We ran DFT-PBEsol on Y3Cu4Al2 (C2/m) and found that its density of states within about 0.2 eV of the Fermi energy is 0.692 states/eV per atom.

When TaVSi (P6̄2m, #189) is calculated with r2SCAN+SOC, the density of states within about 0.2 eV of the Fermi energy is 0.299 states/eV per atom, the maximum local spin moment is 1.295 μ_B and the largest absolute orbital contribution to an atom's magnetic moment is 0.017 μ_B.

We ran DFT-r2SCAN on PdCu₃Au (Cm, #8) (at 4 GPa) and found that its density of states within about 0.2 eV of the Fermi energy is 0.302 states/eV per atom.

When IrAu7 (Fm-3m) is calculated with DFT (LDA), the density of states within about 0.2 eV of the Fermi energy is 0.576 states/eV per atom.